DFT results

We ran GFN1-xTB (tight binding) on SbB4N5 [I-4] and found that its lowest optical phonon frequency at Γ (imaginary shown as negative) is 212.7 cm^-1. When YNi2TaO6 [R3] is calculated with CHGNet 0.3.0 (machine-learned potential), the lowest optical phonon frequency at Γ (imaginary shown as negative) is 112.4 cm^-1. When Na5HCl4 [I4/mmm] is calculated with PBEsol, the lowest optical phonon frequency at Γ (imaginary shown as negative) is -60.59 cm^-1, the ε_∞ (isotropic average) is 2.660, the zero-frequency electronic refractive index (directional average) is 1.631 and the birefringence Δn (n_e − n_o) is -0.010. We ran SevenNet-l3i5 (machine-learned potential) on TiNi7 [P-6m2] and found that its lowest optical phonon frequency at Γ (imaginary shown as negative) is 126.4 cm^-1. We ran PBEsol on Pt3AgZn2 [P4/mmm] and found that its lowest optical phonon frequency at Γ (imaginary shown as negative) is 59.87 cm^-1, its optical reflectance for 589 nm light is 56.91 %, its n at 589 nm is 2.652, its imaginary part of the refractive index at 589 nm is 3.358 and its imaginary part of the refractive index at 193 nm is 1.649. When MgTa2Pt4Zn [R-3m] is calculated with PBEsol, the lowest optical phonon frequency at Γ (imaginary shown as negative) is -38.27 cm^-1. We ran LDA on CH3Cl [P21/c] (remark: doubtful: the cells may differ in a second way, such as a distortion that only some of them made, so their differences needn't come from the stated change) and found that its lowest optical phonon frequency at Γ (imaginary shown as negative) is -85.50 cm^-1. When C2H5Cl [P21/c] (at 1 GPa) is calculated with r2SCAN+D3(BJ), the lowest optical phonon frequency at Γ (imaginary shown as negative) is 33.63 cm^-1.